DFT results

PBE0-D3(BJ) predicts that gaseous FeI (remark: a ground state's spin is unsure) has an energy of the sextet relative to the quartet of -8.4 kJ/mol.